First-principles data

1. ZrCd(110) (P4/nmm), 8.7 Å thick layer: r2SCAN+rVV10 WF 3.79 eV